Hf-doped InGaZnO4 (R3m, 11.1% of Zn sites substituted, 1.4×10²¹ cm⁻³), ordered uncharged dopants in a crystal with separate gallium and zinc layers, r2SCAN-optimized lattice of the undoped material, spin-orbit effects ignored
functional: TASK on r²SCAN geometries
remark: not checked against measurements
dopant scattering potential for electrons (rms matrix element times cell volume, between states 0.73 Å⁻¹ apart and 1.51 eV from the band edge): 10 eV Å³

gas-phase dissociative ionization e⁻ + Mo(MeCp)(CO)2(NO) → Mo(CO)2(NO) + MeCp⁺ + 2 e⁻
functional: B2GP-PLYP-D3(BJ)//ωB97X-D3(BJ)
remark: not checked against measurements; the double hybrid and the other functionals disagree; spin-contaminated; a ground state's spin is unsure
thermochemical threshold energy at 0 K: 13.92 eV

gaseous BFI, name: fluoroiodoboron
functional: binary-encounter-Bethe (BEB) theory on Hartree-Fock orbitals with an ωB97M-V threshold
remark: not checked against measurements
electron-impact ionization rate coefficient (Maxwellian electrons, kT = 2 eV): 3.7e-16 m³/s
electron-impact ionization rate coefficient (Maxwellian electrons, kT = 3 eV): 2.5e-15 m³/s
electron-impact ionization rate coefficient (Maxwellian electrons, kT = 5 eV): 1.4e-14 m³/s
electron-impact ionization rate coefficient (Maxwellian electrons, kT = 10 eV): 6.3e-14 m³/s

the gas-phase dissociative ionization e⁻ + Si(iBu)Cl2 → SiCl2 + iBu⁺ (rearranged) + 2 e⁻
functional: CCSD(T)//ωB97X-D3(BJ)
remark: not checked against measurements
thermochemical threshold energy at 0 K: 8.52 eV

dissociative electron attachment to gas-phase MoO2Cl2(AsH3) producing MoO2Cl2⁻ and AsH3
functional: B2GP-PLYP-D3(BJ)//ωB97X-D3(BJ)
remark: not checked against measurements
thermochemical threshold energy at 0 K: -2.15 eV

clean Si(001)-2×1, reaction SnH4(g) → SnH3* + H* (dissociative adsorption; SnH3 goes to the Ge atom and H to the Si atom) at neighbouring atoms of two dimers in one row (bare Si and bare Ge), 2.36 nm² cell
functional: RPBE//r²SCAN+rVV10
remark: not checked against measurements
adsorption energy before reaction (negative if bound): -0.10 eV
reaction energy (from the separated reactants to the product): -1.30 eV

an isolated pair of neutral Pt and Bi atoms, lowest electronic state found, head-on collision, by centre-of-mass energy
functional: scalar-relativistic r²SCAN
remark: not checked against measurements
distance of closest approach (at 300 eV): 1.063 Å
distance of closest approach (at 1000 eV): 0.807 Å
distance of closest approach (at 3000 eV): 0.605 Å

O vacancy near the HfO2/SiO2/Si0.75Ge0.25(001) interface (Si0.75Ge0.25 strained to Si), 0.7 Å into the amorphous SiO2 from interface 1, the upper (001) face of Si0.75Ge0.25 against SiO2, total charge +1, reaction: among the atoms of Si-H-Si, a step that breaks Si-H and forms Si-Si and O-H
functional: r2SCAN meta-GGA
remark: one path at one site in one model; a more direct path may be much lower; the products have a lower arrangement; only H's modes are counted; not checked against measurements
zero-point correction to the forward barrier (with hydrogen): -0.066 eV
zero-point correction to the forward barrier (with deuterium): -0.046 eV
zero-point correction to the reverse barrier (with hydrogen): -0.168 eV
zero-point correction to the reverse barrier (with deuterium): -0.119 eV
zero-point correction to the reaction energy (with hydrogen): 0.102 eV
zero-point correction to the reaction energy (with deuterium): 0.072 eV